InAs, N incorporated on the As sublattice, charge state q = 0
functional: PBEsol (partly with r²SCAN force constants) + T-matrix and Boltzmann transport
remark: the same calculation in r2SCAN missed its lab check; the host's gap nearly or wholly closes in this functional
lattice thermal conductivity at 300 K for a defect concentration of 1 × 10¹⁷ cm⁻³: 20.8 W/(m·K)
300 K lattice thermal conductivity at a defect density of 1E18 cm-3: 20.7 W/(m·K)
lattice thermal conductivity (LTC) with 1 × 10^19 defects/cm^3 at T = 300 K: 19.9 W/(m·K)
phonon thermal conductivity at 300 K and a defect density of 1 × 10²⁰ cm⁻³: 15.7 W/(m·K)
lattice thermal conductivity at 300 K for a defect concentration of 1 × 10²¹ cm⁻³: 8.69 W/(m·K)

corundum-type Ga₂O₃, Mo incorporated on the Ga sublattice, defects of charge +3 at 1×10²⁰ cm⁻³, no scattering by free electrons or holes, mean over crystal directions
functional: r²SCAN + T-matrix and Boltzmann transport
remark: this method missed its lab check on dopants that give free carriers; the defect's scattering is probably a little low; the change in the bonds probably reaches beyond the atoms calculated
lattice thermal conductivity κL at 300 K including only the force-constant perturbation of the defect: 13.6 W/(m·K)

4H-SiC, Cu interstitial, 4H polytype, +1 charge state, defect concentration 1×10²⁰ cm⁻³, free-carrier scattering neglected, directionally averaged
functional: HSE06 (partly with r²SCAN force constants) + T-matrix and Boltzmann transport
remark: the same calculation in r2SCAN missed its lab check on dopants that give free carriers; the defect's scattering is probably a little low; from a small supercell, whose images affect the defect strongly
lattice thermal conductivity at 300 K with defect scattering from force-constant changes only (defect mass neglected): 320 W/(m·K)

bixbyite In₂O₃ [Ia3̄], Nb incorporated on the In sublattice, In site with C2 symmetry, charge state +2, free-carrier scattering neglected
functional: HSE06 (partly with r²SCAN force constants) + T-matrix and Boltzmann transport
remark: the same calculation in r2SCAN missed its lab check on dopants that give free carriers; the defect's scattering is probably a little low
lattice thermal conductivity at 300 K for a defect concentration of 1 × 10¹⁷ cm⁻³: 12.8 W/(m·K)
300 K lattice thermal conductivity at a defect density of 1E18 cm-3: 12.7 W/(m·K)
lattice thermal conductivity (LTC) with 1 × 10^19 defects/cm^3 at T = 300 K: 12.6 W/(m·K)
phonon thermal conductivity at 300 K and a defect density of 1 × 10²⁰ cm⁻³: 11.7 W/(m·K)
lattice thermal conductivity at 300 K for a defect concentration of 1 × 10²¹ cm⁻³: 8.33 W/(m·K)

alpha-Al₂O₃ [R3̄c]
functional: r²SCAN + Boltzmann transport (3- and 4-phonon and isotope scattering)
remark: not checked against measurements
phonon thermal conductivity normal to the c-axis at 300 K: 39.0 W/(m·K)
lattice thermal conductivity along the c axis at 300 K: 40.6 W/(m·K)
experiment: thermal conductivity 35.1 W/(m K) (sapphire, single crystal, along c, 300 K)

bromellite (BeO), V_O, q = +2, w/o free-carrier scattering, directional avg.
functional: PBEsol (partly with r²SCAN force constants) + T-matrix and Boltzmann transport
remark: the same calculation in r2SCAN missed its lab check on dopants that give free carriers; the defect's scattering is probably a little low; a lower structure may have been missed; this charge state may not be the stable one
lattice thermal conductivity at 300 K for a defect concentration of 1 × 10¹⁷ cm⁻³: 370 W/(m·K)
300 K lattice thermal conductivity at a defect density of 1E18 cm-3: 365 W/(m·K)
lattice thermal conductivity (LTC) with 1 × 10^19 defects/cm^3 at T = 300 K: 318 W/(m·K)
phonon thermal conductivity at 300 K and a defect density of 1 × 10²⁰ cm⁻³: 166 W/(m·K)
lattice thermal conductivity at 300 K for a defect concentration of 1 × 10²¹ cm⁻³: 54.6 W/(m·K)

MgO, Au incorporated on the Mg sublattice, q = +1, S = 2/2, without phonon–carrier scattering, n_def = 1×10²⁰ cm⁻³
functional: r²SCAN + T-matrix and Boltzmann transport
remark: this method missed its lab check on dopants that give free carriers; leaves out scattering by the defect's spin or reorientation
lattice thermal conductivity κL at 300 K in the mass-only approximation for defect scattering: 41.5 W/(m·K)

AlN, Si incorporated on the N sublattice, defects of charge -1 at 1×10²⁰ cm⁻³, no scattering by free electrons or holes, mean over crystal directions
functional: HSE06 (partly with r²SCAN force constants) + T-matrix and Boltzmann transport
remark: the same calculation in r2SCAN missed its lab check on dopants that give free carriers; the change in the bonds probably reaches beyond the atoms calculated
lattice thermal conductivity κL at 300 K in the mass-only approximation for defect scattering: 304 W/(m·K)

zinc-blende BN, V_B, defect charge -3, carrier-phonon scattering not included
functional: PBEsol (partly with r²SCAN force constants) + T-matrix and Boltzmann transport
remark: the same calculation in r2SCAN missed its lab check on dopants that give free carriers; the defect's scattering is probably a little low; a lower structure may have been missed; this charge state may not be the stable one
lattice thermal conductivity at 300 K for a defect concentration of 1 × 10¹⁷ cm⁻³: 868 W/(m·K)
300 K lattice thermal conductivity at a defect density of 1E18 cm-3: 857 W/(m·K)
lattice thermal conductivity (LTC) with 1 × 10^19 defects/cm^3 at T = 300 K: 770 W/(m·K)
phonon thermal conductivity at 300 K and a defect density of 1 × 10²⁰ cm⁻³: 461 W/(m·K)
lattice thermal conductivity at 300 K for a defect concentration of 1 × 10²¹ cm⁻³: 182 W/(m·K)

ZnInGaO₄ [R3m], Se incorporated on the O sublattice, ordered cell, site: O, coordination: 1 Ga + 3 Zn, charge: 0, defect conc.: 1E+20 cm-3
functional: PBEsol (partly with r²SCAN force constants) + T-matrix and Boltzmann transport
remark: the same calculation in r2SCAN missed its lab check; the real, disordered material conducts heat much less well
phonon thermal conductivity normal to the c-axis at 300 K: 19.2 W/(m·K)
lattice thermal conductivity along the c axis at 300 K: 15.6 W/(m·K)

zinc-blende GaAs [F-43m], interstitial Na, charge +1, no free-carrier scattering, 1e20 defects/cm³
functional: HSE06 (partly with r²SCAN force constants) + T-matrix and Boltzmann transport
remark: the same calculation in r2SCAN missed its lab check on dopants that give free carriers; the defect's scattering is probably a little low
lattice thermal conductivity at 300 K with defect scattering from force-constant changes only (defect mass neglected): 34.5 W/(m·K)

rutile SnO₂, B incorporated on the Sn sublattice, charge state -1, off-site B (interstitial–vacancy-like), free-carrier scattering neglected, defect concentration 1×10²⁰ cm⁻³
functional: HSE06 (partly with r²SCAN force constants) + T-matrix and Boltzmann transport
remark: the same calculation in r2SCAN missed its lab check on dopants that give free carriers; the defect's scattering is probably a little low
phonon thermal conductivity normal to the c-axis at 300 K: 24.4 W/(m·K)
lattice thermal conductivity along the c axis at 300 K: 33.7 W/(m·K)

cubic BAs, Sn incorporated on the B sublattice, [defect] = 1×10²⁰ cm⁻³, q = +1, ignoring scattering from mobile carriers
functional: HSE06 (partly with r²SCAN force constants) + T-matrix and Boltzmann transport
remark: the same calculation in r2SCAN missed its lab check on dopants that give free carriers; from a small supercell, whose images affect the defect strongly
κL (300 K, boundary MFP 20 nm): 18.5 W/(m·K)
κL (300 K, boundary MFP 100 nm): 46.9 W/(m·K)
κL (300 K, boundary MFP 1000 nm): 86.5 W/(m·K)

zinc-blende BP [F-43m]
functional: r²SCAN + Boltzmann transport (3- and 4-phonon and isotope scattering)
remark: only informally compared with measurements
κL (300 K, boundary MFP 20 nm): 34.0 W/(m·K)
κL (300 K, boundary MFP 100 nm): 105 W/(m·K)
κL (300 K, boundary MFP 1000 nm): 272 W/(m·K)

C [Fd3̄m], Si interstitial, charge-neutral, N↑ − N↓ = 2
functional: PBEsol (partly with r²SCAN force constants) + T-matrix and Boltzmann transport
remark: the same calculation in r2SCAN missed its lab check; leaves out scattering by the defect's spin or reorientation; from a small supercell, whose images affect the defect strongly
lattice thermal conductivity at 300 K for a defect concentration of 1 × 10¹⁷ cm⁻³: 2290 W/(m·K)
300 K lattice thermal conductivity at a defect density of 1E18 cm-3: 2120 W/(m·K)
lattice thermal conductivity (LTC) with 1 × 10^19 defects/cm^3 at T = 300 K: 1420 W/(m·K)
phonon thermal conductivity at 300 K and a defect density of 1 × 10²⁰ cm⁻³: 577 W/(m·K)

Ge, Fe interstitial, q = +1, S = 3/2, without phonon–carrier scattering, n_def = 1×10²⁰ cm⁻³
functional: r²SCAN + T-matrix and Boltzmann transport
remark: this method missed its lab check on dopants that give free carriers; leaves out scattering by the defect's spin or reorientation; rough, as its electronic state depends on the k-points; rough, as an atom is too loosely held to be harmonic
κL (300 K, boundary MFP 20 nm): 6.85 W/(m·K)
κL (300 K, boundary MFP 100 nm): 13.1 W/(m·K)
κL (300 K, boundary MFP 1000 nm): 20.1 W/(m·K)